Simulation summary

With r2SCAN, we obtain for GaIn4Mg3Ba2 in P-4m2, tetragonal an electrons per atom (filled shells, Ga 4s) of 1.2, a band centre from the Fermi level (filled shells, Ga 4s) of -6.11 eV, an electrons per atom (filled shells, Ga 4p) of 2.4 and a band centre from the Fermi level (filled shells, Ga 4p) of -2.64 eV.